crystal, symmetry, system, functional, remark, result
gas-phase dissociation nPrNH2 → CH3CH2CH2NH + H, -, parent molecule: propylamine, B2GP-PLYP-D3(BJ)//ωB97X-D3(BJ), not checked against measurements, bond dissociation energy at 0 K 4.11 eV
bare (110) face of molybdenum, -, "reaction Mo(PhEt)2 → C16H19Mo* + H* (by C-H scission; Mo(PhEt)2 = bis(ethylbenzene)molybdenum) at a full inhibitor layer of ethanol (bound by EtOH → C2H5O* + ½ H2; 5.9 per nm²), less one molecule per cell,, 1.54 nm² cell, gas at 10 Pa", transition-state theory on rev-vdW-DF2//r2SCAN+rVV10, "not checked against measurements; an unconfirmed saddle; assumes that the H is carried off; the inhibitors move aside, over an unknown barrier; the reference layer relaxed to a lower form; with estimated vibrations", "log10 of the net rate per site in s⁻¹, ignoring competing reactions (150 °C) -5.0; log10 of the net rate per site in s⁻¹, ignoring competing reactions (250 °C) -4.4; log10 of the net rate per site in s⁻¹, ignoring competing reactions (350 °C) -4.0"
an O vacancy near the interface of amorphous HfO2 on amorphous Al2O3, -, "1.9 Å into the amorphous Al2O3 from interface 1, total charge +1, reaction: H in the O vacancy → the vacancy + H on a nearby anion", HSE06 + transition-state theory with a kT/h prefactor, one path at one site in one model; not checked against measurements, log10 of the zero-point-corrected forward rate per second (at 125 °C) -28.3; log10 of the zero-point-corrected forward rate per second (at 400 °C) -11.2; log10 of the zero-point-corrected reverse rate per second (at 125 °C) 0.9; log10 of the zero-point-corrected reverse rate per second (at 400 °C) 6.0
gas-phase reaction TaCp(CO)4 → Ta(CO)4 + Cp, -, -, a collision-limit estimate on CCSD(T)//PBE0-D3(BJ) with Lindemann falloff, not checked against measurements, "log10 of an upper bound on the rate constant in s⁻¹ (300 °C, in 100 Pa of N2) -27.3"
"GaMe2(OiPr) adsorbed on hydroxylated α-Al2O3(0001), with 15.3 bridging OH per nm²", -, "coverage 0.73 per nm², intact", r2SCAN+rVV10, -, "shortest bond from adsorbate Ga to surface O 2.04 Å; shortest hydrogen bond (O-H···O, from the surface's H to the acceptor) 1.56 Å; largest change in Ga-O bond length on adsorption 0.098 Å; largest change in Ga-C bond length on adsorption 0.028 Å"
the gas-phase dissociative ionization e⁻ + BH2(NEt2) → BH2⁺ + NEt2 + 2 e⁻, -, -, r2SCAN-D4//ωB97X-D3(BJ), not checked against measurements, thermochemical threshold energy at 0 K 13.79 eV
4H-silicon carbide, #186, "Ir_{Si}, on the 2b site with 4 C neighbours at a mean 1.89 Å", r2SCAN with HSE06 band edges, -, highest stable charge 1 e
Ga2O3 in the amorphous state, -, "O atom (bonded to 4 Ga; to 3 Ga without the defect; 2.99 Å from the defect) at an O vacancy (charge 0; the missing O was bonded to 2 Ga; nearest metals Ga at 1.3 Å, Ga at 1.6 Å, Ga at 3.0 Å, Ga at 3.5 Å and Ga at 3.7 Å)", HSE06 on r2SCAN geometries, "such values missed their lab check; a learned potential made the glass; includes a lasting rearrangement of the glass; the sign means little, as η is near 1", quadrupole coupling C_Q of ¹⁷O 2.54 MHz
monoclinic P21/c HfO2 doped with 12.5% Ti on the cation sites, -, "clamped to the polar phase's (111) plane at 0% biaxial strain, in its own lowest orientation, one quasi-random Hf28Ti4O64 cell", DFT (LDA), not checked against measurements, "mean static permittivity (at fixed strain) 27.7; static permittivity normal to the film (at fixed strain, with its long axis at about 55° to the film's normal, its twofold axis at about 55° to the film's normal and the normal within its acute angle) 25.0; mean optical permittivity 5.23; lowest principal static permittivity (at fixed strain) 16.9; middle principal static permittivity (at fixed strain) 26.8; highest principal static permittivity (at fixed strain) 39.6"
"a-InGaZnO4 (low density, 5.24 g/cc)", -, "Ga atom (bonded to 4 O; 3.27 Å from the defect) at interstitial H (charge +1; as a hydroxyl; nearest metals Ga at 2.4 Å, Zn at 2.4 Å, In at 3.1 Å, Ga at 3.3 Å and Ga at 3.3 Å)", DFT (r2SCAN), "not checked against measurements; a learned potential made the glass; without the cell's charged background, about 0.2 eV higher per unit of positive charge; with the core hole its sign may differ", initial-state Ga 1s binding-energy shift (relative to its element's mean in the defect-free film) 0.25 eV; initial-state Ga 1s binding-energy shift (relative to the same atom without the defect) 0.06 eV
"dissociative (e,2e) reaction of gas-phase TaClBr4 leading to neutral TaClBr3 and the Br⁺ ion", -, -, PBE0-D3(BJ)//ωB97X-D3(BJ), not checked against measurements, thermochemical threshold energy at 0 K 14.66 eV
Rh, Fm-3m, "randomly placed interstitial O atoms, 5.8 per 100 lattice sites", DFT (PBEsol), -, density 12.2 g/cm³; volume change from the perfect crystal with as many sites (uncertain by 0.5 points or more) 4.8 %
COOH adsorbed on Co/Si-terminated CoSi(100), -, -, RPBE//rev-vdW-DF2, the same calculation in rev-vdW-DF2 missed its lab check, "formation energy (against H2O(g), CH4(g) and H2(g)) 1.73 eV"
gaseous Si(GeH3)(OMe)3, -, name: (germyl)trimethoxysilane, PBE0-D3(BJ)//ωB97X-D3(BJ), not checked against measurements; the ion is at best metastable, adiabatic electron affinity -0.45 eV; anion vertical detachment energy 0.95 eV
Mo at the Σ5 symmetric tilt grain boundary on the (210) plane with [001] tilt axis in fcc Ir, -, "substituting on the most compressed Ir site, one solute atom per 0.83 nm²", DFT (r2SCAN), this method missed its lab check, segregation energy from a substitutional site in bulk Ir (negative if bound) 0.13 eV
nitrogen atom bound to the bare tungsten(110) surface, -, coverage 0.88 per nm², RPA@PBEsol//r2SCAN+rVV10, not checked against measurements; the RPA's k-mesh may be too coarse, adsorption energy (negative if bound) -6.52 eV
HF-modified Si(100) (0.8 HF nm⁻² added to the bare p(2×2) buckled-dimer surface), -, "recoil ejection of SiF from the surface, kick along the outward normal to the group SiF as a whole, which has 3 Si-Si bonds to the surface and whose Si lies 1.49 Å below the highest atom, 1.18 nm² cell at 0 K, one trajectory after a recoil of 8.317 eV", r2SCAN molecular dynamics, -, force pulling the SiF back (at 8.8 fs) 3.27 eV/Å; force pulling the SiF back (at 19.3 fs) 4.32 eV/Å; force pulling the SiF back (at 31.3 fs) 2.38 eV/Å; force pulling the SiF back (at 44.8 fs) 1.28 eV/Å; force pulling the SiF back (at 61.3 fs) 1.27 eV/Å; force pulling the SiF back (at 80.8 fs) 1.09 eV/Å
silver orthoborate (Ag3BO3), #155, -, DFT (r2SCAN), the lattice has imaginary phonons at 295 K in one or more functionals, lattice constant a (hexagonal axes) 10.072 Å; lattice constant c (hexagonal axes) 3.190 Å
one Mo atom on free-standing pristine monolayer 1T-SnS2, -, -, HSE06+rVV10 on r2SCAN+rVV10 geometries, not checked against measurements; a trap on the path costs more to leave; assumes that the spin changes freely, barrier to pass through the sheet from where it lands 1.25 eV
a 5-atom Al cluster on bare MgO(100), -, unreacted with the surface, rev-vdW-DF2, the same calculation in r2SCAN+rVV10 missed its lab check, energy of the heaped or upright form less the flat-lying form -0.27 eV
removal of one hydrogen atom from an isolated MnH2 molecule to leave MnH, -, -, B2GP-PLYP-D3(BJ)//ωB97X-D3(BJ), not checked against measurements; a ground state's spin is unsure, bond dissociation energy at 0 K 2.92 eV
amorphous SiO2 with one OH group to six Si (modelled as Si36O75H6), -, "reaction Si-O + NH3 → Si-NH2 + H-O of one molecule with one Si-O bond, at one 1.61 Å bond picked as typical, with the attacked Si bonded to 4 O, and the leaving O to 2 Si at an angle of 156° to the bond", PBE0-D3(BJ) on r2SCAN+rVV10 geometries, the glass is a bond-switching model, "calculated gap of the cell at Γ (before the molecule comes) 8.18 eV; calculated gap of the cell at Γ (with the molecule beside it, before it reacts) 6.42 eV; calculated gap of the cell at Γ (at the transition state) 7.32 eV; calculated gap of the cell at Γ (in the product) 7.32 eV"
diamond(111) with each topmost C atom bonded to one H atom, -, "gain peak (mostly the bend of CH bonded to three C) in the infrared difference spectrum (after less before, reacting groups only, field normal to the surface, 20 cm-1 line width) of the step C-H* + MoO2Cl2 → C-MoO2Cl* + HCl, 0.9 nm² cell", r2SCAN+rVV10, not checked against measurements; the product may have lower forms, "infrared intensity gained (per cell, as that of one line of the same height) 1.3 km/mol"
the reaction cyclo[C(CH2CH3)(SiCl2)CHCHCHCH]* → cyclo[C(CH2CH3)(SiCl)CHCHCHCH]* + Cl* on Si-terminated NiSi2(111), -, -, harmonic transition-state theory on rev-vdW-DF2, this method missed its lab check on barriers, "log10 of the forward rate constant in s⁻¹ (200 °C) 5.0; log10 of the forward rate constant in s⁻¹ (300 °C) 6.3; log10 of the forward rate constant in s⁻¹ (400 °C) 7.3; log10 of the backward rate constant in s⁻¹ (300 °C, per site at unit coverages) 2.8"